Crystal & Symmetry & System & Method & Result & experiment \\
\hline
cubic perovskite strontium metasilicate & - & - & DFT (r2SCAN) & ρ 5.55 g/cc; E_hull (compound itself excluded from the hull) 284 meV per atom; E_coh 5.96 eV per atom & SrSiO3 (hexagonal SrSiO3): density = 3.65 g/cm³ (single crystal) \\
AgBi4S7 & Cm, no. 8 & - & r2SCAN+rVV10 & ρ 6.61 g/cc; E_hull (compound itself excluded from the hull) 46 meV per atom; E_coh 3.26 eV per atom; electronic density of states at the Fermi level N(E_F) 0.36 per eV per atom & - \\
Mg3MnO4 & Cmmm, no. 65 & - & r2SCAN+U & ρ 4.08 g/cc; E_hull (compound itself excluded from the hull) 21 meV per atom & - \\
MgSn2O3 & Pnma & - & DFT (r2SCAN) & ρ 5.47 g/cc; E_hull (compound itself excluded from the hull) 101 meV per atom; E_coh 4.62 eV per atom & - \\
HfCrB4 & Pbam & - & DFT (r2SCAN) & ρ 8.52 g/cc; E_hull (compound itself excluded from the hull) 24 meV per atom; E_coh 6.46 eV per atom; electronic density of states at the Fermi level N(E_F) 0.27 per eV per atom & - \\
Sc2Ag2Zn15 & R-3m, no. 166 & - & DFT (r2SCAN) & ρ 7.37 g/cc; E_hull (compound itself excluded from the hull) 4 meV per atom; E_coh 2.09 eV per atom; electronic density of states at the Fermi level N(E_F) 0.36 per eV per atom & - \\
CrAl3 & I4/mmm, no. 139 & - & DFT (r2SCAN) & ρ 3.75 g/cc; E_hull (compound itself excluded from the hull) -68 meV per atom; E_coh 3.77 eV per atom; electronic density of states at the Fermi level N(E_F) 0.27 per eV per atom & - \\
HfFe31Pd32 & I4/mmm & - & DFT (r2SCAN) & ρ 9.98 g/cc; E_hull (compound itself excluded from the hull) 30 meV per atom; E_coh 4.55 eV per atom; electronic density of states at the Fermi level N(E_F) 0.57 per eV per atom & - \\
Ti2NbMo2 & R-3m & - & DFT (r2SCAN) & ρ 7.67 g/cc; E_hull (compound itself excluded from the hull) 0 meV per atom; electronic density of states at the Fermi level N(E_F) 1.06 per eV per atom & - \\
CaSnO3 & Pnma & - & r2SCAN+rVV10 & ρ 5.59 g/cc; E_hull (compound itself excluded from the hull) -30 meV per atom; E_coh 5.40 eV per atom & density = 5.572 g/cm³ (perovskite type, X-ray cell volume) \\
La15ScSi24O72 & P1, no. 1 & - & DFT (r2SCAN) & ρ 4.10 g/cc; E_hull (compound itself excluded from the hull) 46 meV per atom; E_coh 6.73 eV per atom & - \\
KNaMg2Si4O10F2 & C2/m & - & DFT (r2SCAN) & ρ 2.90 g/cc; E_hull (compound itself excluded from the hull) -30 meV per atom; E_coh 5.79 eV per atom & - \\
orthorhombic perovskite strontium hafnium oxide & Pnma, no. 62 & - & DFT (r2SCAN) & ρ 7.65 g/cc; E_hull (compound itself excluded from the hull) -49 meV per atom; E_coh 7.00 eV per atom & density = 7.6 g/cm³ (orthorhombic perovskite) \\
zinc-blende ZnSe & F-43m & - & DFT (r2SCAN) & ρ 5.27 g/cc; E_hull (compound itself excluded from the hull) -527 meV per atom; E_coh 2.85 eV per atom & density = 5.27 g/cm³ (zincblende), cohesive energy = 2.58 eV per atom (heats of formation) \\
CrSnO2 & R-3m & - & DFT (r2SCAN) & ρ 6.35 g/cc; E_hull (compound itself excluded from the hull) 105 meV per atom; E_coh 4.88 eV per atom; electronic density of states at the Fermi level N(E_F) 0.09 per eV per atom & - \\
Ag2BeGeSe4 & I-4, no. 82 & - & r2SCAN+rVV10 & ρ 5.61 g/cc; E_hull (compound itself excluded from the hull) 11 meV per atom; E_coh 3.52 eV per atom & - \\
La24ScTi7O48 & Cm, no. 8 & - & hybrid DFT (HSE06) & ρ 5.80 g/cc; E_hull (compound itself excluded from the hull) 67 meV per atom & - \\
WMoO6 & Amm2, no. 38 & - & DFT (r2SCAN) & ρ 5.53 g/cc; E_hull (compound itself excluded from the hull) 7 meV per atom; E_coh 6.01 eV per atom & - \\
FeSi-type RuSi & P213 & - & r2SCAN+rVV10 & ρ 8.29 g/cc; E_hull (compound itself excluded from the hull) -77 meV per atom; E_coh 6.41 eV per atom & density = 8.25 g/cm³ (FeSi type) \\
V2AlS & P63/mmc & no spin & DFT (r2SCAN) & ρ 4.59 g/cc; E_coh 4.40 eV per atom; electronic density of states at the Fermi level N(E_F) 0.537 per eV per atom & - \\
SmZnPO & R-3m, no. 166 & - & DFT (r2SCAN) & ρ 6.34 g/cc; E_hull (compound itself excluded from the hull) -79 meV per atom & - \\
Cr3GaC2 & P6_3/mmc, no. 194 & - & DFT (r2SCAN) & ρ 6.33 g/cc; E_hull (compound itself excluded from the hull) 7 meV per atom; E_coh 4.81 eV per atom; electronic density of states at the Fermi level N(E_F) 0.52 per eV per atom & - \\
MgSi16O32 & P2/m, no. 10 & - & DFT (r2SCAN) & ρ 1.98 g/cc; E_hull (compound itself excluded from the hull) 87 meV per atom; E_coh 6.32 eV per atom & - \\
ZrTa3Si4 & Pm-3m, no. 221 & NSP calculation & DFT (r2SCAN) & ρ 8.88 g/cc; E_coh 6.23 eV per atom; electronic density of states at the Fermi level N(E_F) 0.536 per eV per atom & - \\
Ca4Ir8P7 & P2_1/m, no. 11 & - & DFT (r2SCAN) & ρ 9.94 g/cc; E_hull (compound itself excluded from the hull) -14 meV per atom; E_coh 5.69 eV per atom; electronic density of states at the Fermi level N(E_F) 0.40 per eV per atom & - \\
CaSnF6 & R-3, no. 148 & - & DFT (r2SCAN) & ρ 3.31 g/cc; E_hull (compound itself excluded from the hull) -90 meV per atom; E_coh 4.65 eV per atom & - \\
La4N3F & R-3m, no. 166 & - & DFT (r2SCAN) & ρ 6.94 g/cc; E_hull (compound itself excluded from the hull) 32 meV per atom; E_coh 5.80 eV per atom; electronic density of states at the Fermi level N(E_F) 0.31 per eV per atom & - \\
ScNiBiO & P4/nmm, no. 129 & - & DFT (r2SCAN) & ρ 7.94 g/cc; E_hull (compound itself excluded from the hull) 206 meV per atom; E_coh 5.03 eV per atom; electronic density of states at the Fermi level N(E_F) 0.56 per eV per atom & - \\
Pt7In3 & C2/m, no. 12 & - & DFT (r2SCAN) & ρ 17.21 g/cc; E_hull (compound itself excluded from the hull) 38 meV per atom; E_coh 5.14 eV per atom; electronic density of states at the Fermi level N(E_F) 0.51 per eV per atom & - \\
AgIn2PSe2 & I-4m2 & - & r2SCAN+rVV10 & ρ 5.42 g/cc; E_hull (compound itself excluded from the hull) 16 meV per atom; E_coh 3.34 eV per atom & - \\
YTaN2 & Pnma, no. 62 & - & DFT (r2SCAN) & ρ 9.86 g/cc; E_hull (compound itself excluded from the hull) 26 meV per atom; E_coh 7.05 eV per atom; electronic density of states at the Fermi level N(E_F) 0.10 per eV per atom & - \\
Ag3AsSe4 & I-42m, no. 121 & - & DFT (r2SCAN) & ρ 5.67 g/cc; E_hull (compound itself excluded from the hull) 35 meV per atom; E_coh 2.80 eV per atom; electronic density of states at the Fermi level N(E_F) 0.00 per eV per atom & - \\